formula & symmetry & system & theory & remark & result \\
\hline
FeCoPb & P63/mmc & - & DFT-PBEsol & - & formation energy 0.5 eV per atom \\
β-TeO$_{2}$ & - & -0.8% [001] uniaxial strain & r²SCAN+D3(BJ) & - & hole mass (harmonic mean over directions) 0.926 m_e \\
Al$_{2}$GaScN$_{4}$ & Pm, #6 & ordered Pm structure with 62% unlike-atom pairs & RPA@r²SCAN & - & energy relative to the Pm order with 46% unlike pairs -15.99 meV/atom \\
HgIr$_{7}$ & Fm-3m, #225 & biaxial ε$_{∥}$ = -1%, (111) plane & MS2 & - & density of states within about 0.2 eV of the Fermi level 0.980 states/eV per atom; energy relative to the unstrained cell 6.614 meV/atom; mean in-plane stress, positive in tension -7.378 GPa \\
CO2-III & Cmce & - & r²SCAN+D4 & - & calculated smallest direct gap 7.811 eV \\
Al$_{3}$Co$_{4}$Ta & I4/mmm, #139 & - & DFT (LDA) & - & calculated band gap 0.0 eV \\
InCu$_{2}$AgNi$_{2}$ & P3m1, #156 & - & DFT-r2SCAN & doubtful: it includes the strain energy of another functional's geometry & formation energy 0.1 eV per atom \\
SnPtS4 & Pma2 & - & DFT-r2SCAN & - & hole mass (harmonic mean over directions) 0.909 m_e; energy relative to the Imma order -13.74 meV/atom \\
Sn$_{2}$RuMnGd & I-4m2, #119 & - & DFT-PBEsol & - & volume 21 Å³ per atom \\
Ti8AsP3Sb4 & I4/mmm & - & DFT-PBEsol & - & lowest optical phonon at the zone centre (negative if imaginary) -91.68 cm⁻¹ \\
Ni$_{7}$Ge & P-6m2, #187 & - & DFT (LDA) & - & net magnetic moment 0.3 μB per atom \\
Cu2AuSn & P4/mmm & - & DFT-PBEsol & - & density of states within about 0.2 eV of the Fermi level 0.303 states/eV per atom; mean Fermi velocity 10.49 10⁵ m/s \\
VSc$_{2}$AsO$_{8}$ & I-4, #82 & +2% [001] uniaxial strain & TASK & doubtful: the differences between the cells may be largely numerical noise or rounding & mean electron effective mass 3.58 electron masses \\
ReRb$_{3}$H$_{6}$ & Fm-3m, #225 & at the lattice parameters of Cs$_{3}$ReH$_{6}$ & SCAN+rVV10 & - & density of states within about 0.2 eV of the Fermi level 0.623 states/eV per atom; spin polarisation near the Fermi level -100 %; largest spin moment on one atom 1.895 μB \\
Al$_{4}$La$_{3}$Ge$_{2}$ & C2/m, #12 & - & DFT-PBEsol & - & volume 23 Å³ per atom \\
Ag8In3Sn & R3m & - & PET-MAD-S 1.6 (machine-learned potential) & - & formation energy 0.1 eV per atom \\